{"formula": "CrCo3", "sg": "Pm-3m", "xc": "GGA-PBEsol", "remark": "doubtful", "lattice constant a [Å]": 3.448, "density [g/cm³]": 9.264, "mean distance to the nearest neighbour [Å]": 2.438, "shortest distance between two atoms [Å]": 2.438}
{"formula": "cubic tungsten dioxide (WO2)", "sg": "Fm-3m", "case": "(111) surface, 14.1 Å film", "xc": "optB86b-vdW", "density of states within about 0.2 eV of the Fermi level [states/eV per atom]": 1.337}
{"formula": "orthorhombic Be1 Ge1 N2", "sg": "Pna2_1", "xc": "r²SCAN+rVV10", "volume [Å³/atom]": 9}
{"formula": "tetragonal Au1 In3 Zr4(110) surface", "sg": "P4/mmm", "case": "4.4 Å film", "xc": "r2SCAN meta-GGA", "density of states within about 0.2 eV of the Fermi level [states/eV per atom]": 1.694}
{"formula": "monoclinic Fe1 Ir5(010) surface", "sg": "Cm", "case": "5.4 Å film", "xc": "r2SCAN meta-GGA", "work function [eV]": 4.9}
{"formula": "orthorhombic In2 P1 Sb1(110) surface", "sg": "Amm2", "case": "9.1 Å film", "xc": "r2SCAN meta-GGA", "surface energy [J/m2]": 0.3}
{"formula": "monoclinic O6 Ti2 Zr1", "sg": "C2", "case": "neutral vacancy on the oxygen sublattice (site 1 of 3), 36-atom cell", "xc": "GGA-PBEsol", "mean outward shift of the defect site's first shell of neighbours [Å]": -0.159, "largest shift of a host atom [Å]": 0.344}
{"formula": "trigonal F6 Fe1 Ga1 Rb1", "sg": "P312", "case": "neutral interstitial oxygen atom, 27-atom cell", "xc": "MGGAC", "net spin moment of the cell [μB]": 14, "largest spin moment on one atom [μB]": 4.158}
{"formula": "hexagonal niobium (Nb)", "sg": "P6_3/mmc", "case": "(10-10) surface, 4.7 Å film", "xc": "GGA-PBEsol", "calculated band gap [eV]": 0.0, "experiment": "bulk Nb (Im-3m): band gap = 0 eV (a metal, no gap)"}
{"formula": "tetragonal Nb2 Pd9 Pt1", "sg": "P4/mmm", "case": "neutral vacancy on the palladium sublattice (site 3 of 4), 24-atom cell, from the pure elements", "xc": "PET-MAD-S 1.6 (machine-learned potential)", "formation energy [eV]": 2.1}
{"formula": "MgZn3Te4", "sg": "P3m1", "case": "(11-20) surface, 10.8 Å film", "xc": "sX-LDA", "ionization potential [eV]": 6.0}
{"formula": "TaMo", "sg": "C2/m", "case": "(100) surface, 15.9 Å film", "xc": "HISS", "calculated band gap [eV]": 0.0}